{"formula": "otherwise clean Si(001)-2×1 with its in-plane lattice constant strained by +1.5%", "case": "reaction SiH3* → SiH2* + H* (decomposition of an adsorbed fragment; the group's H moves to a surface Si atom that is three or more bonds from its site, and its Si atom bonds to a surface Si atom that is two bonds from its site) at the two atoms of one dimer (Si-SiH3 and Si-H), in-plane supercell area 2.44 nm²", "xc": "r2SCAN+rVV10", "remark": "a bare dimer is flat rather than buckled in some state; on this stretched face a flat dimer may be lower", "ΔZPE‡ [eV]": -0.11, "ΔE_ZPE of the reaction [eV]": 0.02}